DD-PBE0 on HSE06 geometries run on cubic diamond (C), point defect Pd_C, charge +1, spin 1/2, about C3v symmetry, nucleus: C with 4 C at 1.52 to 1.54 Å, 3.64 Å from the atom with the most spin, mean of 3 alike finished: A_iso(¹³C) = 8.65 MHz, axial component b of the carbon-13 hyperfine tensor (A∥ = a + 2b) = 1.42 MHz, N↑ − N↓ in the atom's Voronoi cell = 0.009 electrons
PBEsol on HSE06 geometries run on 4H-SiC, Be_Si-O_i complex, 4H polytype, charge -1, spin 1/2, on the quasi-cubic site of Si, about Cs symmetry, nucleus: C with 3 Si at 1.85 to 1.87 Å and 1 Be at 1.92 Å, 3.06 Å from the atom with the most spin finished: A_iso(¹³C) = 31.0 MHz, axial component b of the carbon-13 hyperfine tensor (A∥ = a + 2b) = 3.42 MHz, N↑ − N↓ in the atom's Voronoi cell = 0.038 electrons
PBEsol on HSE06 geometries run on BN [#216], C_B-H_i complex, charge +1, spin 1/2, about C3v symmetry, nucleus: C with 1 H at 1.27 Å and 3 N at 1.44 Å, part of the defect and with the most spin finished: A_iso(¹³C) = 96.4 MHz, axial component b of the carbon-13 hyperfine tensor (A∥ = a + 2b) = 65.6 MHz, N↑ − N↓ in the atom's Voronoi cell = 0.414 electrons
r2SCAN on HSE06 geometries run on alpha-Al2O3, C_O-Ga_Al complex, charge -1, spin 1/2, about C1 symmetry, nucleus: C with 1 Ga at 1.86 Å and 3 Al at 1.89 to 1.98 Å, part of the defect and with the most spin (remark: in a test radical the isotropic part was over 25% off the all-electron value) finished: A_iso(¹³C) = 92.6 MHz, axial component b of the carbon-13 hyperfine tensor (A∥ = a + 2b) = 67.2 MHz
PBEsol on HSE06 geometries run on monoclinic HfO2, C_O-Ca_Hf complex, charge 0, spin 1, on the O site with 3 Hf at a mean 2.08 Å, about C1 symmetry, nucleus: C with 1 O at 1.33 Å, 3 Hf at 2.34 to 2.75 Å and 1 Ca at 2.42 Å, part of the defect and with the most spin finished: A_iso(¹³C) = 51.7 MHz, axial component b of the carbon-13 hyperfine tensor (A∥ = a + 2b) = -28.3 MHz, N↑ − N↓ in the atom's Voronoi cell = 1.146 electrons